{"formula": "HfTaW2Si2", "sg": "Fmm2", "xc": "HSE", "E_form [eV atom⁻¹]": -0.38}
{"formula": "chalcopyrite CuAlS2", "sg": "I-42d", "xc": "BEEF-vdW", "median optical transition energy [eV]": 6.324}
{"formula": "Mg2CoCd3", "sg": "R-3m", "xc": "HSE", "net magnetization [Bohr magnetons per atom]": 0.31}
{"formula": "Sb2S2Te", "case": "ultrathin sheet, bilayer, parallel stacking, S over S", "xc": "r²SCAN+rVV10", "bilayer E_bind per unit area [J/m2]": 0.158}
{"formula": "Ca2LaScCu2Se6", "sg": "P-1", "case": "2/2 SL", "xc": "SG4", "remark": "doubtful: it includes the strain energy of another functional's geometry", "E_form [eV atom⁻¹]": -1.43}
{"formula": "CsKNbVN4", "sg": "F-43m", "case": "1/1 SL", "xc": "SevenNet-0 (machine-learned potential)", "E_form [eV atom⁻¹]": -0.79}
{"formula": "AgCuAuI4", "sg": "I-4", "xc": "MACE-MPA-0 (machine-learned potential)", "E_form [eV atom⁻¹]": -0.28}
{"formula": "BaSrNi2Zn2Si2Ge2", "sg": "P2", "case": "2 + 2 superlattice", "xc": "HSE", "E_form [eV atom⁻¹]": -0.36}
{"formula": "Ni2Pd2Au", "sg": "Pmmn", "case": "2 + 2 superlattice", "xc": "MACE-MPA-0 (machine-learned potential)", "E_form [eV atom⁻¹]": 0.05}
{"formula": "Cu3FeSe2S2", "sg": "P-42m", "case": "2/2 SL", "xc": "LDA", "E_form [eV atom⁻¹]": -0.28}
{"formula": "Sc3Zr", "sg": "P21/m", "xc": "TM", "remark": "doubtful: it includes the strain energy of another functional's geometry", "E_form [eV atom⁻¹]": 0.00}
{"formula": "Ce2NiZn3", "sg": "Pmm2", "xc": "r²SCAN", "electronic DOS in a window of about ±0.4 eV centered on the Fermi energy [states/eV per atom]": 1.217, "DOS spin polarization near EF [%]": 46.43, "largest local magnetic moment (spin contribution) [μB]": 0.728}
{"formula": "TiRh4Zn2Al", "sg": "P4/mmm", "xc": "GGA-PBEsol", "E_form [eV atom⁻¹]": -0.80}
{"formula": "L21 TiFe2Al", "xc": "TASK", "remark": "doubtful", "net magnetization [Bohr magnetons per atom]": 0.80, "measured": "TiFe2Al (phase not stated): saturation moment per atom = 0.0275 μB (4.2 K)"}
{"formula": "Ag2ZnCdInGa", "sg": "Pm", "case": "1/1 SL", "xc": "HSE", "E_form [eV atom⁻¹]": 0.02}
{"formula": "NiO2", "case": "ultrathin sheet, parallel bilayer, O-on-Ni stacking", "xc": "r²SCAN+D3(BJ)", "bilayer E_bind per unit area [J/m2]": 0.316}
{"formula": "Y6Ru4ZnCd", "sg": "P4/mmm", "case": "2/2 SL", "xc": "MS1", "remark": "doubtful: it includes the strain energy of another functional's geometry", "E_form [eV atom⁻¹]": -0.36}
{"formula": "Cu3FeS4", "sg": "P-43m", "xc": "GGA-PBEsol", "electronic DOS in a window of about ±0.4 eV centered on the Fermi energy [states/eV per atom]": 0.489, "DOS spin polarization near EF [%]": 63.21, "largest local magnetic moment (spin contribution) [μB]": 2.398, "spin-orbit-induced magnetic anisotropy energy (positive for an easy axis) [meV atom⁻¹]": 0.000, "MAE per unit volume (positive for easy-axis anisotropy) [MJ/m³]": 0.000, "orbital moment m_orb of the most strongly magnetic element [μB]": 0.009}
{"formula": "TiVN2", "sg": "R-3m", "case": "1 + 1 superlattice", "xc": "GGA-PBEsol", "E_form [eV atom⁻¹]": -1.58}
{"formula": "Zn2SiGeP2Sb2", "sg": "P1", "case": "2/2 SL", "xc": "HSE", "mean interatomic distance between germanium and its 4 nearest neighbouring atoms [Å]": 2.488}
{"formula": "Nb4FeCu", "sg": "P4/nbm", "case": "1/1 SL", "xc": "LDA", "remark": "doubtful: it includes the strain energy of another functional's geometry", "E_form [eV atom⁻¹]": 0.00}
{"formula": "InAl2GaP2Sb2", "sg": "P1", "xc": "PET-OMat-S (machine-learned potential)", "E_form [eV atom⁻¹]": -0.27}
{"formula": "Nb3Zn", "sg": "Pm-3n", "xc": "GGA-PBEsol", "V/N [Å^3/atom]": 16.6}
{"formula": "Hf2TiN", "sg": "Cmmm", "xc": "r²SCAN", "V/N [Å^3/atom]": 16.4}
{"formula": "MnCr", "sg": "P4/nmm", "case": "4/4 SL", "xc": "MEAM (force field)", "V/N [Å^3/atom]": 12.2}
{"formula": "Mn2CoNiSi2", "sg": "P21/c", "case": "2/2 SL", "xc": "GGA-PBEsol", "V/N [Å^3/atom]": 11.4}
{"formula": "Nb2Mo5W5", "sg": "P2/m", "case": "1/1 SL", "xc": "GGA-PBEsol", "bulk modulus B0 [GPa]": 282}
{"formula": "LaYFe2C4", "sg": "P1", "case": "1/1 SL", "xc": "r²SCAN", "net magnetization [Bohr magnetons per atom]": 0.32}
{"formula": "MoWCr4", "sg": "Pmma", "case": "2/2 SL", "xc": "r²SCAN", "calculated E_gap [eV]": 0.00}
{"formula": "Tl2Ag2SeS", "sg": "P4mm", "case": "1/1 SL", "xc": "HSE", "calculated E_gap [eV]": 1.10}
{"formula": "Nb3S", "sg": "Pm-3n", "xc": "HSE", "calculated E_gap [eV]": 0.00}
{"formula": "Zr2TeSe", "sg": "P21/c", "case": "2/2 SL", "xc": "PET-OMAD-S (machine-learned potential)", "isotropic shear modulus μ (Hill approximation) [GPa]": 45.62, "isotropic Young's modulus in the Voigt–Reuss–Hill (VRH) scheme [GPa]": 118.4, "ν_VRH": 0.298, "longitudinal wave velocity of the polycrystalline aggregate [km s⁻¹]": 4.639, "transverse acoustic velocity vT in polycrystalline form [km s⁻¹]": 2.489, "θD^el [K]": 295.6}